{"formula": "TaNbWCu", "sg": "P4mm", "xc": "SevenNet-0 (machine-learned potential)", "remark": "without LO-TO splitting", "maximum zone-center phonon frequency (no LO-TO splitting) [cm-1]": 159}